crystal	symmetry	method	result
Sr8CaAg6	R-3	r2SCAN	volume 35 Å³ per atom
Cu13Ge2(11-2)	P-1	r2SCAN	surface energy 1.3 J/m²
AgZn2GaS4	I-42m	DD-r²SCANH with spin-orbit coupling	theoretical band gap 3.2 eV
MnNi4	Cmmm	revTPSS	density 8.95 g/cm³; states at Fermi level 0.76 per eV per atom
Ge2Se3	R-3m	vdW-DF-cx	density 5.84 g/cm³; energy above competing phases 2 meV/atom; states at Fermi level 0.45 per eV per atom
HgC2S2O6F6	R-3	HSE06+D3	volume 14 Å³ per atom
Ta2Rh5Ge	P4/mmm	r2SCAN	shear modulus 80 GPa; Young's modulus 217 GPa
Sc8ZrN6	R-3	the RPA on formation and cohesion (on r²SCAN's orbitals)	cohesive energy by the RPA 6.04 eV per atom